We ran r2SCAN on hexagonal ZnNi₃CaC (P6/mmm) and found that its permittivity at 633 nm (ε1) is -0.84 and its permittivity at 633 nm (ε2) is 20.
We ran r2SCAN on hexagonal ZnRhZr (P6̄2m) and found that its formation energy is -0.7 eV/atom.
We ran r2SCAN on Ag7Te6F31 (P1) and found that its electrons per atom (filled shells, F 2p) is 5.6 and its band centre from the valence band top (filled shells, F 2p) is -4.42 eV.
When cubic Mn₂₃C₆ (Fm3̄m) is calculated with r2SCAN, the shear modulus is 107 GPa, the Young's modulus is 261 GPa, the Poisson ratio is 0.22, the density is 7.34 g/cm³, the hydrostatic bulk modulus is 156 GPa and the universal anisotropy index is 0.00. As measured, Mn23C6 (Fm-3m) has a density of 7.478 g/cm³ (X-ray).
When half-Heusler MgNiSb (F-43m) is calculated with r2SCAN, the mean interband ε2 from 800 to 2500 nm is 4.2.
We ran r2SCAN+U shifted to the HSE06 gap on monoclinic Fe₂Ca₃Si₄O₁₄ (C2/c) and found that its refractive index at long wavelengths is 1.78, its electronic permittivity is 3.16, its refractive index at 589 nm is 1.82, its birefringence at long wavelengths is 0.069, its birefringence at 589 nm is 0.092 and its Abbe number is 24.
We ran r2SCAN on hexagonal Zn₂Ni₃Ba (P6/mmm) and found that its resistivity times mean free path along worst axis is 26.3 ×10⁻¹⁶ Ω m².
We ran r2SCAN on tetragonal AlZn₂ (I4/mmm) and found that its plasma frequency is 11.21 eV, its rms Fermi velocity is 16.1 ×10⁵ m/s, its resistivity times mean free path is 6.48 ×10⁻¹⁶ Ω m², its lowest plasma frequency is 11.18 eV, its highest plasma frequency is 11.22 eV and its resistivity times mean free path along best axis is 6.39 ×10⁻¹⁶ Ω m².
We ran r2SCAN+rVV10 on tetragonal Sn₂RbCs₂Br₇ (I4/mmm) and found that its volume is 40 Å³/atom.
When AuGaSn2 (R3m) is calculated with r2SCAN, the reflectance (450 nm) is 72 %, the reflectance (550 nm) is 72 %, the reflectance (633 nm) is 75 % and the reflectance (650 nm) is 76 %.
When tetragonal MnK₂CsCl₅ (I4/mcm) is calculated with r2SCAN+U+rVV10 shifted to the HSE06 gap, the refractive index at 589 nm (across c) is 1.66 and the refractive index at 589 nm (along c) is 1.68.
When tetragonal Bi₂LaO₄F (P4/mmm) is calculated with r2SCAN, the gap slope with pressure is -22.9 meV/GPa, the computed gap slope with log volume is 1.89 eV, the computed least direct gap slope with log volume is 0.75 eV and the hydrostatic bulk modulus is 82.5 GPa.